Simulation summary

Mo2S2SeTe in P-6m2, I_Se, 1 of 6 replaced by DFT-LDA (remark: doubtful: the moment doesn't fit the electron count, so bands are partly filled on this k-mesh) => cell spin magnetic moment 0.602 μ_B, largest atomic spin magnetic moment 0.151 μ_B
SrGa6 (101) surface in P4/nbm, 4.8 Å thick film by r2SCAN meta-GGA => density of states within about 0.2 eV of the Fermi energy 0.512 states/eV per atom
Hf2NbCN2 in I4mm by PET-OMat-S (machine-learned potential) => E_f -1.3 eV per atom
NaBeP (11-20) surface in P63/mmc, 5.5 Å thick film by SOGGA => EA 3.2 eV
TiNi3Zn2 in P4/mmm by WC => density of states within about 0.2 eV of the Fermi energy 0.687 states/eV per atom
HfSeTe in P-3m1, two-dimensional (2D) nanosheet, 3-layer-thick film by rev-vdW-DF2 => calculated bandgap 0.0 eV
Hf5Ru4Co (110) surface in P4/mmm, 9.1 Å thick film by r2SCAN meta-GGA => density of states within about 0.2 eV of the Fermi energy 0.516 states/eV per atom
Na3BrI2 in I4/mmm, (110) surface, 9.4 Å film by DFT (PBEsol) => ionisation energy 6.1 eV
CsKMg2Sb2 in P4mm, Cu_i^{0}, 24-site supercell, all Δμ = 0 relative to the elemental phases by PET-OMat-S (machine-learned potential) => formation energy 1.6 eV
TiTaMo2 in P4/mmm, vanadium at the Ta position, 1 of 8 replaced by MS-PBEl (remark: doubtful: it includes the strain energy of another functional's geometry) => substitution energy 0.2 eV
YZr5Zn6 in Immm, Zn_Zr^{0} (site 2 of 3), 24-site supercell, all Δμ = 0 relative to the elemental phases by HSE06 hybrid DFT (remark: doubtful: it includes the strain energy of another functional's geometry) => formation energy 0.9 eV
WPt12 (001) surface in Im-3, 11.1 Å thick film by GAM => vacuum work function 5.2 eV
HfZrSi2 in P4/mmm by LDA (VWN) => density of states within about 0.2 eV of the Fermi energy 0.249 states/eV per atom, mean Fermi speed 3.813 10⁵ m/s
Y2SiSe in P4/mmm, Va_Y^{0} (next to 4 Se and 2 Si), 32-site supercell, all Δμ = 0 relative to the elemental phases by r²SCAN+SOC => formation energy 4.2 eV
Ba2PI in R-3m, Va_Ba^{0}, 28-atom simulation cell by PBEsol+D3 => cell spin magnetic moment 2 μ_B, largest atomic spin magnetic moment 0.175 μ_B
NaAlI4 (100) surface in I-4, 7.1 Å thick film by HSE06 hybrid DFT => calculated bandgap 5.1 eV